Calculated properties

formula; space group; case; method; remark; result
interstitial Ca atom in organosilicate glass (SiCOH) with 25% CH₂ bridges; -; charge state 0, averaged over the lowest-energy site in each cell; HSE06 on r2SCAN geometries; "not checked against measurements; the glass is a bond-switching model"; solution energy with a gas-phase Ca atom as reference -1.58 eV
molybdenum silicide (MoSi₂); I4/mmm, #139; silver-on-silicon substitution, Δμi ≤ 0 and vacancy E_f ≥ 0 as the only bounds on the rich limits, no limits from other compounds; PBEsol on r2SCAN geometries; "not checked against measurements; may not be converged with the cell's size"; "Ag impurity formation energy in the Mo-rich limit, referenced to bulk Ag 1.97 eV; Ag impurity formation energy in the Si-rich limit, referenced to bulk Ag 2.87 eV"
tantalum nitride (Ta₄N₅); I4/m, #87; copper-on-tantalum substitution, Δμi ≤ 0 and vacancy E_f ≥ 0 as the only bounds on the rich limits, no limits from other compounds; PBEsol on r2SCAN geometries; not checked against measurements; "Cu impurity formation energy in the Ta-rich limit, referenced to bulk Cu 3.88 eV; Cu impurity formation energy in the N-rich limit, referenced to bulk Cu 1.04 eV"
hydrogenated amorphous SiCN with 39 atomic percent hydrogen (simulated as Si₃₆N₂₂C₂₈H₅₄); -; one CO2 molecule, lowest-energy interstitial site of one cell, centre 2.13 Å from the nearest pristine host atom, shortest contact with the host C···H 2.25 Å; r2SCAN on r2SCAN+rVV10 geometries; "not checked against measurements; the glass is a bond-switching model; for the intact gas, which may also react with the glass"; incorporation energy relative to the isolated gas species (negative if bound) -0.06 eV
added Li atom in a-SiCN:H (H content 21 at.%); -; q = +1 e, Fermi level in mid-gap, arithmetic mean over the global-minimum sites of the cells; HSE06 on r2SCAN geometries; "not checked against measurements; the glass is a bond-switching model; the guest binds to a flaw of the glass in some cells; the glass settled further in some cells"; solution energy with a gas-phase Li atom as reference -2.83 eV
zirconium boride (ZrB₂); P6/mmm, #191; copper-on-zirconium substitution; optB86b-vdW on r2SCAN geometries; "not checked against measurements; may not be converged with the cell's size"; heat of solution of copper (references: bulk Cu and bulk Zr) 4.95 eV
single interstitial Na atom in a-W₄N; -; starting positions at the largest voids, after relaxation, mean over sites; r²SCAN; "not checked against measurements; a learned potential made the glass; the glass settled further at some sites"; formation energy with μ_Na = E(bulk Na) 2.63 eV
Ti5Si3; P63/mcm; Ta on Ti's site, the lowest of the inequivalent sites; r²SCAN; not checked against measurements; heat of solution of tantalum (references: bulk Ta and bulk Ti) 0.30 eV
Ga_i in CDO (SiCOH), CH3/Si = 2/3; -; charge state 0, averaged over the lowest-energy site in each cell; r²SCAN; "not checked against measurements; the glass is a bond-switching model"; "formation energy with μ_Ga = E(bulk Ga) 2.59 eV; solution energy with a gas-phase Ga atom as reference -0.25 eV"
extra Cu atom in amorphous SiO₂ with one OH group per six Si; -; q = +2 e, Fermi level in mid-gap, arithmetic mean over the global-minimum sites of the cells; PBEsol on r2SCAN geometries; "not checked against measurements; the glass is a bond-switching model"; "formation energy with μ_Cu = E(bulk Cu) 4.49 eV; solution energy with a gas-phase Cu atom as reference 0.41 eV"
glassy HfSiO₄; -; one H2 molecule, lowest-energy interstitial site of one cell, centre 2.63 Å from the nearest pristine host atom, shortest contact with the host H···O 2.26 Å; r2SCAN on r2SCAN+rVV10 geometries; "not checked against measurements; a learned potential made the glass"; incorporation energy relative to the isolated gas species (negative if bound) -0.06 eV
densified glassy SiO₂; -; one NO molecule, lowest-energy interstitial site of one cell, centre 2.51 Å from the nearest pristine host atom, shortest contact with the host N···O 2.57 Å; rev-vdW-DF2 on r2SCAN+rVV10 geometries; "not checked against measurements; the glass is a bond-switching model; the search can miss sites where the gas takes an electron or reacts"; incorporation energy relative to the isolated gas species (negative if bound) 0.17 eV
Nb; Im3̄m, #229; interstitial cobalt; PBEsol on r2SCAN geometries; not checked against measurements; heat of solution of Co from bulk cobalt 2.09 eV
one extra Ir atom in 7% F fluorosilicate glass (SiOF); -; q = -1 e, Fermi level in mid-gap, arithmetic mean over the global-minimum sites of the cells; r2SCAN+rVV10 on r2SCAN geometries; "not checked against measurements; the glass is a bond-switching model"; "formation energy with μ_Ir = E(bulk Ir) 6.25 eV; solution energy with a gas-phase Ir atom as reference -1.32 eV"
single interstitial Li atom in a-Si₄O₅N₂; -; charge state 0, averaged over the lowest-energy site in each cell; HSE06 on r2SCAN geometries; "not checked against measurements; a learned potential made the glass; charge or spin leaves the guest in some cells"; solution energy with a gas-phase Li atom as reference -2.41 eV
Rh; Fm-3m; Al on Rh's site; RPBE on r2SCAN geometries; not checked against measurements; heat of solution of Al from bulk aluminum -1.85 eV
glassy InGaZnO₄; -; one H2 molecule, lowest-energy interstitial site of one cell, centre 2.5 Å from the nearest pristine host atom, shortest contact with the host H···O 2.20 Å; r2SCAN on r2SCAN+rVV10 geometries; "not checked against measurements; a learned potential made the glass; for the intact gas, which may also react with the glass"; incorporation energy relative to the isolated gas species (negative if bound) 0.03 eV
titanium aluminum carbide (Ti₂AlC); P6₃/mmc, #194; interstitial copper; optB86b-vdW on r2SCAN geometries; not checked against measurements; heat of solution of Cu from bulk copper 0.30 eV
intermetallic NiAl; Pm3̄m, #221; oxygen trapped by the nickel vacancy, O coordinated by 4 Al and 1 Ni, vacancy formation energy included, O from H₂O releasing H₂, removed Ni referenced to elemental Ni; r²SCAN; not checked against measurements; "solution energy E_sol excluding zero-point energy 1.53 eV; dissolution energy including zero-point vibrational energy 1.29 eV"
amorphous SiO2 with one OH group to six Si (modelled as Si36O75H6); -; one H2O molecule, at one cell's lowest site, centred 2.56 Å from the nearest atom of the undisturbed glass, closest contact O to H 1.72 Å; rev-vdW-DF2 on r2SCAN+rVV10 geometries; "not checked against measurements; the glass is a bond-switching model"; incorporation energy relative to the isolated gas species (negative if bound) -0.66 eV
single interstitial Mo atom in a-La₂O₃; -; q = +2 e, Fermi level in mid-gap, arithmetic mean over the global-minimum sites of the cells; r2SCAN+rVV10 on r2SCAN geometries; "not checked against measurements; a learned potential made the glass; charge or spin leaves the guest in some cells; the glass settled further in some cells"; "formation energy with μ_Mo = E(bulk Mo) 1.17 eV; solution energy with a gas-phase Mo atom as reference -4.82 eV"
intermetallic IrAl; Pm3̄m, #221; phosphorus trapped by the aluminum vacancy, 8 Ir and 6 Al around the P atom, energy to form the vacancy counted, P2 gas as the P source, removed Al placed in a pure Al reservoir; RPBE on rescaled r2SCAN geometries; "not checked against measurements; the real crystal is probably full of vacancies, unlike this ideal one"; "solution energy E_sol excluding zero-point energy 2.62 eV; energy of dissolution (r2SCAN ZPVE included) 2.63 eV"
single interstitial Al atom in a-Ti₃₈B₂₅N₃₇; -; starting positions at the largest voids, after relaxation, mean over sites; RPBE on r2SCAN geometries; "not checked against measurements; a learned potential made the glass"; formation energy with μ_Al = E(bulk Al) 0.15 eV
tungsten silicide (WSi₂); I4/mmm, #139; tantalum-on-tungsten substitution; r²SCAN; "not checked against measurements; may not be converged with the cell's size"; heat of solution of tantalum (references: bulk Ta and bulk W) -0.23 eV
TiB2; P6/mmm; Al on B's site; RPBE on r2SCAN geometries; "not checked against measurements; may not be converged with the cell's size"; heat of solution of aluminum (references: bulk Al and bulk B) 4.52 eV
glassy Y₂O₃; -; one H2O molecule, lowest-energy interstitial site of one cell, centre 2.21 Å from the nearest pristine host atom, shortest contact with the host H···O 1.43 Å; r2SCAN+rVV10; "not checked against measurements; a learned potential made the glass; for the intact gas, which may also react with the glass"; "incorporation energy relative to the isolated gas species (negative if bound) -1.14 eV; solution-energy zero-point correction ΔE_ZPE 0.07 eV"
intermetallic CoAl; Pm3̄m, #221; sulfur trapped by the cobalt vacancy, 8 Al and 6 Co around the S atom, energy to form the vacancy counted, S₂ gas as the S source, removed Co placed in a pure Co reservoir; r2SCAN+rVV10 on rescaled r2SCAN geometries; "not checked against measurements; run without spin, though r2SCAN would give the crystal moments"; "solution energy E_sol excluding zero-point energy 2.59 eV; energy of dissolution (r2SCAN ZPVE included) 2.60 eV"
amorphous Al2SiO5; -; one triplet O2 molecule, at one cell's lowest site, centred 2.39 Å from the nearest atom of the undisturbed glass, closest contact O to O 2.55 Å; r2SCAN+rVV10; "not checked against measurements; a learned potential made the glass; the search can miss sites where the gas takes an electron or reacts"; "incorporation energy relative to the isolated gas species (negative if bound) 0.44 eV; solution-energy zero-point correction ΔE_ZPE 0.05 eV"
intermetallic RuAl; Pm3̄m, #221; copper-on-aluminum substitution; RPBE on r2SCAN geometries; not checked against measurements; heat of solution of copper (references: bulk Cu and bulk Al) 2.22 eV
intermetallic Al₃Sc; Pm3̄m, #221; hafnium-on-scandium substitution; PBEsol on r2SCAN geometries; not checked against measurements; heat of solution of hafnium (references: bulk Hf and bulk Sc) 0.25 eV
non-crystalline SiOCN with 11 atom % H (represented by Si₄₀O₄₀N₁₈C₁₀H₁₄); -; one CH4 molecule, most stable site in a single supercell, center 2.76 Å from the nearest unperturbed host atom, shortest guest–host distance d(H–H) = 2.38 Å; rev-vdW-DF2 on r2SCAN+rVV10 geometries; "not checked against measurements; the glass is a bond-switching model"; incorporation energy relative to the isolated gas species (negative if bound) -0.31 eV
amorphous organosilicate dielectric (SiCOH) averaging 0.33 methyl groups per silicon atom (simulated as Si₃₀C₁₀O₅₅H₃₀); -; one CH4 molecule, most stable site in a single supercell, center 3.07 Å from the nearest unperturbed host atom, shortest guest–host distance d(H–H) = 2.87 Å; r2SCAN+rVV10; "not checked against measurements; the glass is a bond-switching model"; "incorporation energy relative to the isolated gas species (negative if bound) -0.32 eV; solution-energy zero-point correction ΔE_ZPE 0.03 eV"